{"formula": "(001) monoclinic Sr2CuP2O8 surface", "sg": "C2/m", "case": "d_slab = 6.3 Å", "xc": "r2SCAN", "remark": "not the ground state", "net moment [μB/atom]": 0.1}